r²SCAN run on silicon [Fd-3m], V interstitial at the 90° Shockley partial dislocation, Burgers vector 1/6⟨112⟩, line along ⟨110⟩, glide plane (111), core structure: glide set, with the single-period reconstruction, one defect per 15.4 Å of line finished: shortest bond length of V at the dislocation core in the +1 charge state = 2.42 Å, Löwdin charge on V at the dislocation core in charge state +1 = 0.66 e, Hirshfeld moment on the V atom at the dislocation core (q = +1) = 1.83 μ_B, core-centre distance of the minimum-energy site, charge +1 = 3.2 Å, excess Voronoi volume, in the undecorated dislocation core, of the lowest-energy site for defect charge +1 = 0.9 %